monoclinic Y₃ScMg (C2/m, No. 12); r²SCAN; 4d-projected electron count per Y site in the occupied bands: 2.2; centre of gravity of the occupied Y 4d states with respect to the Fermi energy: -1.02 eV; 3d-projected electron count per Sc site in the occupied bands: 1.7; centre of gravity of the occupied Sc 3d states with respect to the Fermi energy: -0.80 eV
Th2Fe17H3 (R-3m); r²SCAN; 6d-projected electron count per Th site in the occupied bands: 3.2; centre of gravity of the occupied Th 6d states with respect to the Fermi energy: -2.78 eV; 5f-projected electron count per Th site in the occupied bands: 0.6; centre of gravity of the occupied Th 5f states with respect to the Fermi energy: -1.67 eV; 3d-projected electron count per Fe site in the occupied bands: 6.7; centre of gravity of the occupied Fe 3d states with respect to the Fermi energy: -2.48 eV
orthorhombic Ba₄Fe₃O₁₀ (Cmce, No. 64); r2SCAN+U; 5p-projected electron count per Ba site in the occupied bands: 5.9; normalized first moment of the occupied Ba 5p projected density of states about the VBM: -11.26 eV; 3d-projected electron count per Fe site in the occupied bands: 5.7; normalized first moment of the occupied Fe 3d projected density of states about the VBM: -5.28 eV; 2p-projected electron count per O site in the occupied bands: 5.1; normalized first moment of the occupied O 2p projected density of states about the VBM: -2.64 eV
monoclinic C₂H₇FeO₈P (P2₁/c, No. 14); r2SCAN+U+rVV10; 3p-projected electron count per P site in the occupied bands: 1.3; normalized first moment of the occupied P 3p projected density of states about the VBM: -7.11 eV; 2p-projected electron count per O site in the occupied bands: 4.9; normalized first moment of the occupied O 2p projected density of states about the VBM: -5.25 eV